Relaxed structures from a DFT study of Al(CH3CH(CH2)CH3)3 adsorbed on Al-terminated RuAl(100) precovered with 13.6 O per nm²

They can include metastable forms and reference structures, such as a clean host or a free molecule. Learned potentials proposed many of the starting structures, and made any amorphous part.

A slab (Al73C12H27O22Ru54), relaxed in rev-vdW-DF2 with the first 72 atoms held:
188
Lattice="12.6974 0 0 0 12.6974 0 0 0 30" pbc="T T F"
Al 0 0 6
Al 4.233 0 6
Al 8.465 0 6
Al 2.116 2.116 6
Al 6.349 2.116 6
Al 10.581 2.116 6
Al 0 4.233 6
Al 4.233 4.233 6
Al 8.465 4.233 6
Al 2.116 6.349 6
Al 6.349 6.349 6
Al 10.581 6.349 6
Al 0 8.465 6
Al 4.233 8.465 6
Al 8.465 8.465 6
Al 2.116 10.581 6
Al 6.349 10.581 6
Al 10.581 10.581 6
Ru 2.116 0 7.496
Ru 6.349 0 7.496
Ru 10.581 0 7.496
Ru 0 2.116 7.496
Ru 4.233 2.116 7.496
Ru 8.465 2.116 7.496
Ru 2.116 4.233 7.496
Ru 6.349 4.233 7.496
Ru 10.581 4.233 7.496
Ru 0 6.349 7.496
Ru 4.233 6.349 7.496
Ru 8.465 6.349 7.496
Ru 2.116 8.465 7.496
Ru 6.349 8.465 7.496
Ru 10.581 8.465 7.496
Ru 0 10.581 7.496
Ru 4.233 10.581 7.496
Ru 8.465 10.581 7.496
Al 0 0 8.993
Al 4.233 0 8.993
Al 8.465 0 8.993
Al 2.116 2.116 8.993
Al 6.349 2.116 8.993
Al 10.581 2.116 8.993
Al 0 4.233 8.993
Al 4.233 4.233 8.993
Al 8.465 4.233 8.993
Al 2.116 6.349 8.993
Al 6.349 6.349 8.993
Al 10.581 6.349 8.993
Al 0 8.465 8.993
Al 4.233 8.465 8.993
Al 8.465 8.465 8.993
Al 2.116 10.581 8.993
Al 6.349 10.581 8.993
Al 10.581 10.581 8.993
Ru 2.116 0 10.489
Ru 6.349 0 10.489
Ru 10.581 0 10.489
Ru 0 2.116 10.489
Ru 4.233 2.116 10.489
Ru 8.465 2.116 10.489
Ru 2.116 4.233 10.489
Ru 6.349 4.233 10.489
Ru 10.581 4.233 10.489
Ru 0 6.349 10.489
Ru 4.233 6.349 10.489
Ru 8.465 6.349 10.489
Ru 2.116 8.465 10.489
Ru 6.349 8.465 10.489
Ru 10.581 8.465 10.489
Ru 0 10.581 10.489
Ru 4.233 10.581 10.489
Ru 8.465 10.581 10.489
Al 4.263 4.28 11.945
Al 2.11 10.556 11.929
Al 10.6 10.606 11.926
Al 12.663 12.682 11.922
Al 4.249 0.041 12.003
Al 8.481 0.039 11.97
Al 6.357 2.088 11.951
Al 10.529 2.108 11.986
Al 2.143 2.164 11.99
Al 8.475 4.191 11.977
Al 0.029 4.255 11.984
Al 6.344 6.268 11.983
Al 10.585 6.332 11.969
Al 2.143 6.384 11.999
Al 4.213 8.448 11.957
Al 8.412 8.428 12.012
Al 0.064 8.461 11.963
Al 6.32 10.528 12.002
Ru 12.686 2.101 13.347
Ru 10.616 8.507 13.319
Ru 8.486 10.587 13.347
Ru 2.058 12.691 13.323
Ru 4.283 2.229 13.416
Ru 10.626 4.215 13.419
Ru 2.163 4.293 13.433
Ru 8.454 6.243 13.445
Ru 0.005 6.385 13.437
Ru 6.241 8.343 13.419
Ru 0.016 10.577 13.399
Ru 4.163 10.602 13.418
Ru 6.388 12.662 13.417
Ru 10.599 12.674 13.417
Ru 8.371 2.153 13.536
Ru 6.36 4.123 13.53
Ru 2.189 8.499 13.475
Ru 4.312 6.298 13.556
Al 12.667 0.075 15.063
Al 10.638 2.152 15.07
Al 12.55 8.525 15.061
Al 10.505 10.554 15.052
Al 2.01 10.758 15.076
Al 8.488 12.564 15.079
O 3.081 5.215 15.194
Al 1.96 6.601 15.172
O 5.154 3.154 15.307
O 5.414 7.336 15.3
Al 3.014 1.058 15.428
Al 5.858 1.502 15.427
Al 7.037 6.607 15.446
Al 9.053 4.949 15.513
Al 9.588 7.544 15.46
Al 4.447 8.891 15.467
Al 7.416 9.544 15.474
O 9.068 1.476 15.598
Al 0.919 3.162 15.577
O 2.834 8.081 15.642
O 12.371 1.804 15.67
O 10.477 3.85 15.692
O 10.815 8.866 15.687
O 0.508 10.054 15.673
O 3.658 10.587 15.713
O 8.75 10.807 15.676
O 11.113 12.116 15.651
O 1.683 12.519 15.683
O 6.779 12.624 15.711
O 0.23 6.884 15.761
Al 5.211 11.582 15.759
Al 11.776 5.365 15.915
O 2.509 2.586 16.241
Al 3.776 3.902 16.195
O 8.02 8.031 16.209
O 4.489 0.501 16.254
O 5.895 9.97 16.278
O 10.248 6.18 16.376
O 0.36 4.428 16.584
O 7.55 5.199 16.606
H 7.403 2.352 16.721
H 5.799 2.235 17.62
H 5.141 5.447 17.62
C 6.888 2.416 17.712
H 2.569 6.063 17.732
C 4.303 4.76 17.899
H 7.472 0.38 18.129
H 9.553 1.771 18.098
Al 7.099 4.366 18.117
C 3.196 5.638 18.541
H 8.006 7.451 18.536
C 7.484 1.354 18.656
H 4.669 4.054 18.669
H 4.414 7.449 18.695
H 1.854 3.94 18.84
H 9.839 5.593 18.765
C 8.941 1.665 19.007
C 3.758 6.826 19.325
C 2.279 4.777 19.411
H 5.586 0.915 19.643
H 9.382 0.861 19.616
H 9.022 2.599 19.588
C 8.004 7.51 19.635
H 2.947 7.467 19.704
H 1.44 5.37 19.805
C 6.617 1.199 19.908
C 7.311 5.089 19.944
C 9.768 5.718 19.859
H 8.731 8.288 19.92
H 7.006 7.848 19.956
H 10.524 6.467 20.143
H 4.348 6.484 20.19
H 2.842 4.37 20.268
H 10.044 4.765 20.337
H 6.316 5.437 20.272
C 8.363 6.165 20.268
H 6.57 2.137 20.484
H 7.022 0.422 20.573
H 7.515 4.19 20.557
H 8.366 6.304 21.367

A slab (Al72O22Ru54), relaxed in rev-vdW-DF2 with the first 72 atoms held:
148
Lattice="12.6974 0 0 0 12.6974 0 0 0 30" pbc="T T F"
Al 0 0 6
Al 4.233 0 6
Al 8.465 0 6
Al 2.116 2.116 6
Al 6.349 2.116 6
Al 10.581 2.116 6
Al 0 4.233 6
Al 4.233 4.233 6
Al 8.465 4.233 6
Al 2.116 6.349 6
Al 6.349 6.349 6
Al 10.581 6.349 6
Al 0 8.465 6
Al 4.233 8.465 6
Al 8.465 8.465 6
Al 2.116 10.581 6
Al 6.349 10.581 6
Al 10.581 10.581 6
Ru 2.116 0 7.496
Ru 6.349 0 7.496
Ru 10.581 0 7.496
Ru 0 2.116 7.496
Ru 4.233 2.116 7.496
Ru 8.465 2.116 7.496
Ru 2.116 4.233 7.496
Ru 6.349 4.233 7.496
Ru 10.581 4.233 7.496
Ru 0 6.349 7.496
Ru 4.233 6.349 7.496
Ru 8.465 6.349 7.496
Ru 2.116 8.465 7.496
Ru 6.349 8.465 7.496
Ru 10.581 8.465 7.496
Ru 0 10.581 7.496
Ru 4.233 10.581 7.496
Ru 8.465 10.581 7.496
Al 0 0 8.993
Al 4.233 0 8.993
Al 8.465 0 8.993
Al 2.116 2.116 8.993
Al 6.349 2.116 8.993
Al 10.581 2.116 8.993
Al 0 4.233 8.993
Al 4.233 4.233 8.993
Al 8.465 4.233 8.993
Al 2.116 6.349 8.993
Al 6.349 6.349 8.993
Al 10.581 6.349 8.993
Al 0 8.465 8.993
Al 4.233 8.465 8.993
Al 8.465 8.465 8.993
Al 2.116 10.581 8.993
Al 6.349 10.581 8.993
Al 10.581 10.581 8.993
Ru 2.116 0 10.489
Ru 6.349 0 10.489
Ru 10.581 0 10.489
Ru 0 2.116 10.489
Ru 4.233 2.116 10.489
Ru 8.465 2.116 10.489
Ru 2.116 4.233 10.489
Ru 6.349 4.233 10.489
Ru 10.581 4.233 10.489
Ru 0 6.349 10.489
Ru 4.233 6.349 10.489
Ru 8.465 6.349 10.489
Ru 2.116 8.465 10.489
Ru 6.349 8.465 10.489
Ru 10.581 8.465 10.489
Ru 0 10.581 10.489
Ru 4.233 10.581 10.489
Ru 8.465 10.581 10.489
Al 4.189 4.263 11.927
Al 6.426 6.377 11.859
Al 12.648 8.364 11.912
Al 10.563 10.588 11.936
Al 2.173 10.661 11.881
Al 8.484 12.65 11.929
Al 4.187 0.042 12.032
Al 12.681 0.041 11.959
Al 2.076 2.142 11.98
Al 6.29 2.132 12.011
Al 10.638 2.099 11.963
Al 0.04 4.201 11.982
Al 8.495 4.228 11.981
Al 10.615 6.319 12.035
Al 2.222 6.409 12.045
Al 4.165 8.499 11.984
Al 8.425 8.473 11.998
Al 6.344 10.523 11.999
Ru 8.476 2.047 13.313
Ru 0.064 10.492 13.347
Ru 6.356 12.667 13.35
Ru 4.128 2.236 13.412
Ru 10.613 4.156 13.431
Ru 6.308 4.36 13.403
Ru 0.137 6.277 13.42
Ru 8.453 6.344 13.437
Ru 10.566 8.5 13.375
Ru 4.194 10.579 13.437
Ru 8.498 10.604 13.444
Ru 10.614 12.662 13.41
Ru 1.998 0.009 13.453
Ru 0.041 2.151 13.505
Ru 4.561 6.321 13.494
Ru 6.171 8.287 13.55
Ru 1.892 8.764 13.502
Ru 2.219 4.35 13.59
Al 10.384 2 15.035
Al 8.565 8.401 15.076
Al 6.228 10.683 15.058
Al 8.331 12.651 15.087
O 3.263 3.244 15.244
O 1.14 5.42 15.238
Al 10.605 10.451 15.183
Al 12.53 12.354 15.184
Al 2.176 1.8 15.444
Al 7.449 3.01 15.445
O 6.942 9.083 15.441
Al 5.261 1.016 15.473
Al 4.872 3.958 15.508
Al 12.377 4.346 15.454
Al 1.794 7.072 15.469
Al 11.617 7.394 15.491
O 11.073 0.517 15.645
O 0.611 2.761 15.563
Al 6.967 5.681 15.621
Al 3.467 9.128 15.597
O 9.008 11.102 15.649
O 8.644 1.651 15.662
O 10.696 3.599 15.72
O 8.468 6.715 15.748
O 10.3 8.682 15.708
O 4.544 10.602 15.742
O 6.57 12.411 15.694
O 1.446 0.119 15.756
Al 9.648 5.157 15.779
Al 0.755 9.666 15.857
Al 3.009 11.778 15.853
O 5.881 2.535 16.184
O 3.315 7.51 16.19
O 12.111 10.808 16.154
O 3.726 0.668 16.27
O 8.124 4.382 16.337
O 5.393 5.419 16.302
O 11.238 5.853 16.258
O 0.396 7.983 16.333
O 2.268 10.275 16.523
